DFT results

A surface In atom (bonded to 5 O, and to Cl of the adsorbate; 1.1 Å below the adsorbate-free surface's top heavy atom; one of 3 alike) beside reacted HfCl4 (split into Cl3Hf (on In and O) and Cl (on In)) on uncovered (111) face of In2O3 in its bixbyite form (coverage 0.56 × 10¹⁴ cm⁻²) was studied in HSE06 ΔSCF on r2SCAN+rVV10 geometries (remark: its lab check passed, but had no case like this; other products may be lower), where its In 3d5/2 core-level shift with respect to the substrate line equals 0.47 eV.